The (110) surface of Ag2CoSn in F-43m (6.7 Å film) was studied in PBEsol, where its mean NN distance equals 2.687 Å, its film thickness (nucleus to nucleus) equals 4.843 Å and its shortest interatomic distance equals 2.569 Å.
Within PBEsol, orthorhombic NaLaHf2O6 in No. 44 (remark: doubtful) is found to have a harmonic mean of the directional hole effective masses of 1.880 m_e.
Within r2SCAN+D3(BJ), trigonal ordered In0.75Ga0.25Te0.5Se0.5 in No. 156 is found to have a computed maximum bandgap in the neighbourhood of the Fermi energy of 0.400 eV and a computed ε(lowest unoccupied) − ε(highest occupied) of 0.400 eV.
Within WC, tetragonal ordered PbMo0.5W0.5O4 in No. 82 is found to have an average electron effective mass of 1.10 m_e.
Within PBEsol, tetragonal Cd2ZnSe3 in No. 119 (remark: doubtful: it includes the strain energy of another functional's geometry) is found to have a ΔH_f of -0.6 eV atom⁻¹.
A neutral Ge-on-Pb antisite in PbGeO3 in R3c (30-atom cell) was studied in PBEsol, where its computed ε(lowest unoccupied) − ε(highest occupied) equals 0.167 eV.
Within PBEsol, a (11-20) slab of trigonal ordered In0.5Ga0.5P in No. 156 (6.0 Å thick layer) is found to have a surface energy of 0.7 J/m2.
Within r2SCAN, a (11-20) slab of KO3Cl phase II (17.1 Å thick layer) is found to have a mean NN distance of 1.757 Å, a film thickness (nucleus to nucleus) of 16.11 Å and a shortest interatomic distance of 1.490 Å.